orthorhombic TaNb2Ru9 (Cmmm, #65), +1.6% biaxial strain in the (100) plane | optB88-vdW | calculated band gap Eg 0.00 eV
trigonal Re2SSe3 (P3m1, #156), on the lattice of W2SSe3 | GGA-PBEsol | calculated band gap Eg 0.00 eV
rhombohedral Cd2SSe (R3m, #160) | HSE06@PBE | calculated band gap Eg 1.52 eV
tetragonal Ca2ZrSnO6 (P4/mmm, #123), on the lattice of Pb2ZrSnO6 | HSE06@PBE | calculated band gap Eg 3.78 eV
BaSrZrSnO6 (Pmmm) | HSE03 | calculated band gap Eg 4.99 eV
rocksalt NaI | GW (G₀W₀@PBE) | calculated band gap Eg 5.64 eV [experiment: band gap = 5.9 eV (rock salt, mostly low-temperature values)]
orthorhombic GaBAsSb (Pmm2, #25), +3% uniaxial strain along [100] | r2SCAN+D4 | calculated band gap Eg 0.00 eV
beta-CsCl, at 4 GPa | PBE0@PBE | calculated band gap Eg 7.13 eV [experiment: CsCl (CsCl type, Pm-3m) at ambient pressure: band gap = 8.3 eV (mostly low-temperature values)]
Si3CO8 (C2), +1.5% biaxial strain in the (001) plane | GW (G₀W₀@PBE) | calculated band gap Eg 8.84 eV
Y3ReB7 (Cmcm), -0.8% biaxial strain in the (001) plane | GGA-PBEsol | calculated band gap Eg 0.00 eV
tetragonal Ti2Fe4SnC (P4/mmm, #123), at 2.5 GPa | GGA-PBEsol | calculated band gap Eg 0.00 eV
trigonal Li2CuBr3 (P-3m1, #164) | HSE | calculated band gap Eg 3.29 eV